First-principles data

| Crystal | Case | Theory | Remark | Result |
|---|---|---|---|---|
| reaction CH3* → CH2* + H* on Al-terminated RuAl(100) precovered with 7.4 CH3 per nm² | surface cell area 1.07 nm² | rev-vdW-DF2 | - | dTS(C-H), breaking bond 1.50 Å; abs(ν_imag) at the TS, rigid slab 1284 1/cm; Bader charge on the adsorbate in the transition state (net) -1.13 e; zero-point energy correction to the forward activation energy -0.19 eV |
| reaction CH₂CO* + O* → CHCO* + OH* on the Ru(101̄5) surface | - | rev-vdW-DF2 | a lower path, on which other bonds change too, may exist | dTS(C-H), breaking bond 1.37 Å; forming H-O bond distance at the TS 1.25 Å; abs(ν_imag) at the TS, rigid slab 1428 1/cm; Bader charge on the adsorbate in the transition state (net) -1.32 e; zero-point energy correction to the forward activation energy -0.15 eV |
| cyclo[CCHCHCHCH]* → cyclo[CCCHCHCH]* + H* on Al/Rh-terminated RhAl(110) | - | rev-vdW-DF2 | - | dTS(C-H), breaking bond 1.59 Å; abs(ν_imag) at the TS, rigid slab 768 1/cm; Bader charge on the adsorbate in the transition state (net) -1.29 e; zero-point energy correction to the forward activation energy -0.14 eV |
| surface step CH₃CH(CH₃)C(CH₃)CH₃(ads) → CH₃C(CH₃)C(CH₃)CH₃(ads) + H(ads) on CsCl-structured RuSi(110) with mixed Ru/Si termination | - | rev-vdW-DF2 | - | dTS(C-H), breaking bond 1.53 Å; abs(ν_imag) at the TS, rigid slab 460 1/cm; Bader charge on the adsorbate in the transition state (net) 0.12 e; zero-point energy correction to the forward activation energy -0.19 eV |
| reaction Ni(dmap)* + O* → Ni(CH3N(CH3)CH2C(CH3)O)* + OH* on Ni(111) | dmap: 1-dimethylamino-2-propoxide | rev-vdW-DF2 | - | dTS(C-H), breaking bond 1.53 Å; forming H-O bond distance at the TS 1.10 Å; abs(ν_imag) at the TS, rigid slab 768 1/cm; Bader charge on the adsorbate in the transition state (net) -0.58 e; zero-point energy correction to the forward activation energy -0.18 eV |
| CH₂CH* → C₂H₂* + H* on Al/Ni-terminated NiAl(110) | - | rev-vdW-DF2 | - | dTS(C-H), breaking bond 1.66 Å; abs(ν_imag) at the TS, rigid slab 736 1/cm; Bader charge on the adsorbate in the transition state (net) -1.34 e; zero-point energy correction to the forward activation energy -0.13 eV |
| reaction Mo(C6H6)* → Mo(cyclo[CCHCHCHCHCH])* + H* on Mo(111) | - | rev-vdW-DF2 | - | dTS(C-H), breaking bond 1.74 Å; abs(ν_imag) at the TS, rigid slab 780 1/cm; Bader charge on the adsorbate in the transition state (net) -1.12 e; zero-point energy correction to the forward activation energy -0.25 eV |
| dissociation of adsorbed CH₃NCH₂ into adsorbed CH₂NCH₂ and H on Ir(111) | - | rev-vdW-DF2 | - | dTS(C-H), breaking bond 1.50 Å; abs(ν_imag) at the TS, rigid slab 709 1/cm; Bader charge on the adsorbate in the transition state (net) -0.16 e; zero-point energy correction to the forward activation energy -0.16 eV |
| reaction CH₃C(N)CH₂O* + O* → CH₃C(N)CHO* + OH* on the Cu(111) surface | - | rev-vdW-DF2 | - | dTS(C-H), breaking bond 1.28 Å; forming H-O bond distance at the TS 1.40 Å; abs(ν_imag) at the TS, rigid slab 1015 1/cm; Bader charge on the adsorbate in the transition state (net) -1.73 e; zero-point energy correction to the forward activation energy -0.13 eV |
| CH₃N(CH₃)CH₂CHN(CH₂)CH₃* → CH₃N(CH₃)CH₂CHN(CH)CH₃* + H* on Al/Co-terminated CoAl(110) | - | rev-vdW-DF2 | - | dTS(C-H), breaking bond 1.41 Å; abs(ν_imag) at the TS, rigid slab 434 1/cm; Bader charge on the adsorbate in the transition state (net) -0.61 e; zero-point energy correction to the forward activation energy -0.14 eV |
| CH₂OH* → CHOH* + H* on Si/Ti-terminated Ti₅Si₃(0001) | - | rev-vdW-DF2 | the program warned about an electronic state; the barrier may be too low, as DFT didn't follow the whole path | dTS(C-H), breaking bond 1.99 Å; abs(ν_imag) at the TS, rigid slab 373 1/cm; Bader charge on the adsorbate in the transition state (net) -1.20 e; zero-point energy correction to the forward activation energy -0.18 eV |
| the reaction CH3CH(CH3)NCCH* → CH3C(CH3)NCCH* + H* on Co/Si-terminated CoSi(100) | - | rev-vdW-DF2 | - | dTS(C-H), breaking bond 1.82 Å; abs(ν_imag) at the TS, rigid slab 345 1/cm; Bader charge on the adsorbate in the transition state (net) -1.45 e; zero-point energy correction to the forward activation energy -0.18 eV |